Computed values

ZnPtMo in P4mm
functional: PET-OMAD-S (machine-learned potential)
remark: without LO-TO splitting
top optical phonon: 240 cm⁻¹